the gas-phase dissociation ZnMe(nPr)⁺ → ZnMe⁺ + nPr was studied in ωB97M-V//ωB97X-D3(BJ) (remark: not checked against measurements), where its dissociation energy (T = 0 K) equals 1.77 eV.
one tantalum atom on an unsupported 1H-MoTe2 monolayer with a pair of tellurium vacancies stacked directly above one another in the two faces was studied in rev-vdW-DF2 on r2SCAN+rVV10 geometries (remark: not checked against measurements; leaving the opening costs more), where its E_b for penetration through the sheet, from the landing site equals 0.95 eV.
Within CCSD(T)//ωB97X-D3(BJ), gaseous GaH(OMe)2 (name: hydridodimethoxogallium) (remark: not checked against measurements) is found to have an ionisation energy (vertical) of 10.17 eV, an AIE (cation rearranges) of 8.92 eV, an EA (adiabatic) of 0.34 eV and an anion VDE of 1.51 eV.
the reaction TiCpCl3* + Al(CH3)3* → Al(CH3)3Cl* + TiCpCl2* on Al-terminated γ-TiAl(110) was studied in harmonic transition-state theory on r2SCAN+rVV10//rev-vdW-DF2 (remark: the same calculation in rev-vdW-DF2 missed its lab check on barriers; the energy of spin polarization is rev-vdW-DF2's; only an estimate, as no saddle converged; the slab's lower magnetic state isn't used), where its base-10 logarithm of the per-site forward rate constant in s⁻¹ at 200 °C and unit coverages equals 7.6, its base-10 logarithm of the per-site forward rate constant in s⁻¹ at 300 °C and unit coverages equals 8.2, its base-10 logarithm of the per-site forward rate constant in s⁻¹ at 400 °C and unit coverages equals 8.6 and its log10 of the reverse rate constant in s⁻¹ at 300 °C, per site at unit coverages equals 3.8.
Within r2SCAN+rVV10, polar orthorhombic (Pca21) ZrO2 (clamped to the polar phase's (111) plane at -2% biaxial strain, in its own lowest orientation) (remark: not checked against measurements) is found to have a shortest cell edge in the pseudocubic setting of 5.032 Å, an intermediate edge length of the pseudocubic cell of 5.045 Å and a length of the longest pseudocubic cell edge of 5.223 Å.
the gas-phase dissociation C5F12 → n-C3F7 + C2F5 (parent molecule: perfluoropentane) was studied in r2SCAN-D4//ωB97X-D3(BJ) (remark: not checked against measurements), where its BDE(0 K) equals 3.31 eV.
outward diffusion of O at the Si-terminated Mo3Si(110) surface (the most weakly bound atom of an adsorbed layer of 4.4 O atoms/nm² (3 per cell), with the others left on the surface, from its most stable site up to 2.15 Å deep to that on the surface) was studied in RPBE on rescaled rev-vdW-DF2 geometries (remark: not checked against measurements; a host atom moved far off its site; the saddle leads to a state with a displaced host atom), where its energy barrier for the entire pathway, neglecting zero-point vibrational energy equals 0.02 eV.
Within PBEsol (partly with r2SCAN force constants) + T-matrix and Boltzmann transport, Ga on B's site in BN [F-43m] (neutral, 1e20 defects/cm³) (remark: the same calculation in r2SCAN missed its lab check) is found to have a lattice thermal conductivity at 300 K with defect scattering from the mass difference only of 368 W m⁻¹ K⁻¹ and a phonon thermal conductivity at 300 K with defect-induced force-constant changes but no mass difference of 587 W m⁻¹ K⁻¹.